Simulation summary

* 4H-SiC in P63mc, interstitial C next to interstitial N, in its lowest form at each charge: DFT (r2SCAN) (remark: not checked against measurements) transition level above valence band (+1/-1) 2.22 eV, pressure coefficient of the transition level's height above the valence band (+1/-1) 3 meV/GPa, pressure coefficient of the transition level's depth below the conduction band (+1/-1) -1 meV/GPa
* cubic copper (Cu) in No. 225, decohesion at a (100) layer of aluminum atoms substituting for copper, 3.92 Al per nm² or 1 per 4 primitive cells of the plane, neutral cell, cut between atomic planes 1.79 Å apart: r2SCAN+rVV10 on r2SCAN geometries (remark: not checked against measurements) relaxed work of separation (both faces together) 3.97 J/m²
* cubic ordered Ga₀.₈₇₅Al₀.₁₂₅As in No. 216, Ag-on-Al substitution, an ordered alloy, with the pure elements as reservoirs: hybrid DFT (HSE06) (remark: not checked against measurements) formation energy with Fermi level in mid gap 2.67 eV, most stable charge with Fermi level in mid gap -1 e, formation energy with Fermi level at valence band top (charge 0) 3.04 eV, formation energy with Fermi level at valence band top (charge -1) 3.41 eV, formation energy with Fermi level at valence band top (charge -2) 4.27 eV
* SiH₃CH₃* dissociation into SiH₂CH₃* and H* on the Si-terminated (112) surface of tetragonal WSi₂ with 18.5 preadsorbed W atoms per nm², 1.24 nm² cell: harmonic transition-state theory on r2SCAN+rVV10//rev-vdW-DF2 (remark: the same calculation in rev-vdW-DF2 missed its lab check on clean surfaces' barriers; the barrier may be far too high, as the path may not begin at the reactant's lowest pose; the layer is metastable; the barrier may be far too high, as the top wasn't joined to the reactant; no saddle, as the path falls straight to the products) log10 of the reaction probability per collision from the gas (300 °C) 0.0
* amorphous In-Ga-Zn oxide (In:Ga:Zn = 5:1:6), O atom (bonded to 1 In and 3 Zn; 3.14 Å from the defect) (the higher in coupling of 2 such) at an O vacancy (charge 0; the missing O was bonded to 1 In, 1 Ga and 2 Zn; nearest metals Ga at 1.4 Å, Zn at 1.6 Å, Zn at 1.7 Å, In at 2.7 Å and Zn at 3.3 Å): LAK on r2SCAN geometries (remark: such values missed their lab check; a learned potential made the glass; the sign means little, as η is near 1) quadrupole coupling C_Q of ¹⁷O 1.22 MHz
* (101) face of alpha-cristobalite SiO₂ with 2.4 O-bound trimethylsilyl groups and 2.4 OH groups per square nanometre, surface C atom (bonded to 3 H, and to C of the adsorbate; 0.2 Å above the adsorbate-free surface's top heavy atom) beside reacted HCHO (turned into C2H5O (with CH3 from the slab, on Si)), coverage 0.61 per nm²: r2SCAN on r2SCAN+rVV10 geometries (remark: one of several forms of this termination; other products may be lower) Bader charge of C (ground state) 0.05 e, Bader charge of C (with the core hole, counting its charge) -1.12 e
* HCOOH(ads) → CHOH(ads) + O(ads) on Mo(321) at a C₆H₆ precoverage of 1.2 nm⁻², 1.67 nm² cell: optB88-vdW//rev-vdW-DF2 (remark: the same calculation in rev-vdW-DF2 missed its lab check on clean surfaces' barriers; any barrier to entering the layer is left out) energy of the transition state relative to the gas-phase reactant -1.35 eV
* Si(100) 2×1 with both atoms of every dimer bearing one H, etch step I(g) → I (on its neighbour Si), with the surface's Si-Si (the named bond) parted, and Si-H formed (the first reaction of I• near the Si-Si dimer bond of (*Si)2(*SiH)SiI), 1.18 nm² cell: r2SCAN+rVV10 (remark: the gas has taken charge in one state, which semilocal DFT tends to put too low; without the halogen atom's spin-orbit coupling) zero-point correction to the adsorption energy before reaction 0 eV
* Zn adatom on Al(110): transition-state theory on RPBE with r2SCAN+rVV10's prefactor (remark: the same calculation in r2SCAN+rVV10 missed its lab check on barriers) rate per path of hopping in the second easiest direction (25 °C) 36000 s⁻¹, rate per path of hopping in the second easiest direction (100 °C) 1.4e+06 s⁻¹, rate per path of hopping in the second easiest direction (250 °C) 9.8e+07 s⁻¹, rate per path of hopping in the second easiest direction (400 °C) 1e+09 s⁻¹
* fluorinated bixbyite Y2O3(111), with 3.1 bridging F per nm², etch step *YF + HF(g) → *YF-F + H (on 1 O), where F is shared with Y and Y (HF splitting its H-F bond), at a site with one Y that starts bonded to O at 2.21, O at 2.27, O at 2.30, O at 2.32, O at 2.34 and F at 2.40 Å, 1.94 nm² cell: r2SCAN+rVV10 highest occupied level of the slab (before the step, relative to vacuum) -6.08 eV, lowest unoccupied level of the slab (before the step, relative to vacuum) -1.84 eV, change in the cell's outward dipole (with the products adsorbed, from the surface before the step) -0.02 e Å
* pristine titanium (0001) substrate, surface Ti atom (bonded to 9 Ti, and to O and C of the adsorbate; level with the adsorbate-free surface's top heavy atom; one of 2 alike) beside reacted HCOOH (split into CHO2 (on Ti) and H (on Ti)), coverage 0.84 per nm²: r2SCAN on r2SCAN+rVV10 geometries (remark: other products may be lower) Bader charge of Ti (ground state) 0.49 e, Bader charge of Ti (with the core hole, counting its charge) -0.29 e
* pristine ruthenium (0001) substrate, surface Ru atom (bonded to 9 Ru, and to I of the adsorbate; level with the adsorbate-free surface's top heavy atom; one of 8 alike) beside intact adsorbed TiI4, coverage 0.99 per nm²: r2SCAN ΔSCF on r2SCAN+rVV10 geometries (remark: its lab check passed, but had no case like this; partly dissociated, with a bond stretched by over 18%; at best metastable, as a reacted form is lower) core-level Ru 3d5/2 binding energy (from the Fermi level, calibrated to one measured line) 279.63 eV, core-level Ru 3d5/2 binding-energy shift (relative to the substrate's own line) -0.36 eV, initial-state part of the Ru 3d5/2 shift (relative to the substrate's own line) -0.31 eV, final-state (screening) part of the Ru 3d5/2 shift (relative to the substrate's own line) -0.05 eV
* gaseous TaO2Cl, name: chlorodioxotantalum: binary-encounter-Bethe (BEB) theory on G0W0 levels//ωB97X-D3(BJ) (remark: not checked against measurements) electron-impact ionization rate coefficient (Maxwellian electrons, kT = 2 eV) 1.8e-16 m³/s, electron-impact ionization rate coefficient (Maxwellian electrons, kT = 3 eV) 1.8e-15 m³/s, electron-impact ionization rate coefficient (Maxwellian electrons, kT = 5 eV) 1.3e-14 m³/s, electron-impact ionization rate coefficient (Maxwellian electrons, kT = 10 eV) 7.3e-14 m³/s
* (2×1)-reconstructed Si₀.₅Ge₀.₅(100) surface with each dimer atom terminated by one chlorine atom, etch step (*Si)SiCl3 → *SiCl + SiCl2(g) (SiCl2 leaving; once the site has reacted with 2 HCl), at the Si that starts bonded to Cl at 2.04, Cl at 2.04, Cl at 2.04 and Si at 2.38 Å, whose 2.04 Å bond breaks, whose 2.38 Å bond breaks, 1.22 nm² cell: RPBE//r2SCAN+rVV10 (remark: r2SCAN+rVV10 missed its lab check on barriers; includes the strain of a crowded layer; may include the relief of strain in an etched pit; one random arrangement of the alloy) reverse barrier (from the adsorbed products) 0.90 eV
* adsorbed SiBrI₃ on Si-terminated Mo₅Si₃(110): rev-vdW-DF2 (remark: this method missed its lab check) adsorption energy (negative if bound) -2.60 eV, formation energy (against HBr(g), SiH4(g), HI(g) and H2(g)) -5.34 eV
* amorphous In-Ga oxide (In:Ga = 1:1), O atom (bonded to 1 In and 2 Ga; 3.07 Å from the defect) (the higher in shift of 2 such) at interstitial H (charge -1; as H on metal; nearest metals Ga at 1.5 Å, In at 2.3 Å, Ga at 3.2 Å, In at 3.3 Å and Ga at 3.3 Å): DFT (r2SCAN) (remark: not checked against measurements; a learned potential made the glass; usually not the lowest form at this charge; without the cell's charged background, about 0.2 eV higher per unit of positive charge; with the core hole its sign may differ) initial-state O 1s binding-energy shift (relative to its element's mean in the defect-free film) 0.54 eV, initial-state O 1s binding-energy shift (relative to the same atom without the defect) 0.01 eV
* the reaction Si3H8* → SiH3SiH2SiH2* + H* on Si-terminated MnP-type RhSi(011) (axes b < a < c) precovered with 12.6 Si per nm², 1.58 nm² cell: rev-vdW-DF2 (remark: this method missed its lab check on clean surfaces' barriers; the search may have missed a lower arrangement of the layer; the clean surface was searched harder than the layer; it binds differently on the clean surface) energy of the transition state less that on the clean surface, both relative to the gas 0.84 eV
* reaction of HF₂⁻ with SiF₃-CH₂Cl in water that breaks the Si-C bond (cluster model of an as-made or post-plasma low-k film), 3 further explicit waters, etchant at 1 mol/L, associative path: PBE0-D3(BJ)/SMD//B3LYP-D4 (remark: this method missed its lab check; no saddle was found, so a constrained structure stands in for it) Gibbs energy of the first transition state relative to the separated reactants (Si-F forms, 25 °C) 31.3 kJ/mol
* cubic iridium (Ir) in No. 225, Ti randomly substituted for Ir, 2.9 per 100 lattice sites, atoms at rest, averaged over directions: PBEsol + Kubo-Greenwood (remark: spin-orbit coupling, which is left out, would probably raise it) residual resistivity 8.2 μΩ cm, residual resistivity per defect concentration 2.8 μΩ cm per % of sites
* h-BN in P63/mmc, Be on B's site next to C on N's site, at the measured lattice, charge +1, spin 1/2, about Cs symmetry, nucleus: N with 3 B at 1.44 to 1.45 Å, 2.48 Å from the atom with the most spin, mean of 2 alike: r2SCAN on HSE06 geometries quadrupole coupling eQVzz/h of ¹⁴N -0.20 MHz, net spin on the atom (in its Voronoi cell) 0.027 electrons
* gaseous BEt2, name: diethylboron: binary-encounter-Bethe (BEB) theory on G0W0 levels//ωB97X-D3(BJ) (remark: this method missed its lab check) peak total electron-impact ionization cross section 14.6 Å²
* normally bonded Si-N pair near the polar-face 4H-SiC/nitrided SiO₂ interface, 0.3 Å into the amorphous SiO2 from interface 1, the Si face, (0001), of 4H-SiC against nitrided SiO2, total charge 0, reaction: Si-N + HF → Si-F + H-N: HISS (remark: one path at one site in one model; an end point may not be fully relaxed; more than one step, with one saddle converged; not checked against measurements) energy of the transition state relative to the neutral site alone and HF in the gas 1.93 eV
* a-In–Ga–Zn–O with cation ratio In:Ga:Zn = 10:1:1, In atom (with a share of the trapped electrons; neighbours O at 2.09, 2.19 and 2.26 Å; nearest metal Ga at 2.71 Å; 2.02 Å from the defect) at an O vacancy holding one H (charge -1; as H on metal; the missing O was bonded to 4 In; nearest metals In at 2.0 Å, In at 2.5 Å, In at 2.5 Å, Ga at 2.7 Å and In at 3.2 Å): LAK on r2SCAN geometries (remark: such values missed their lab check, which had only other elements; a learned potential made the glass; it may ionize in a larger cell; metals trap two of the electrons, and in HSE06 such forms are almost never as stable as charge +1; includes a lasting rearrangement of the glass) quadrupole coupling C_Q of ¹¹⁵In -320 MHz, field-gradient asymmetry η 0.60
* gaseous Fe(C8H15N2O)2 (C8H15N2O has SMILES CC([O-])=C(C)N=NC(C)(C)C), from the crystal with space group P21, 6 formula units per primitive cell: rev-vdW-DF2 dipole moment 0.19 D, mean Fe-O bond length 1.904 Å, mean Fe-N bond length 1.969 Å